First-principles data

When ordered Mg0.8Zn0.2Se [R3m] is calculated with DFT (r2SCAN), the V/N is 25.6 Å^3/atom. We ran OFR2 on intermetallic Pt2AuZn3 [P4/mmm] (external pressure of 4.5 GPa) and found that its V/N is 14.2 Å^3/atom.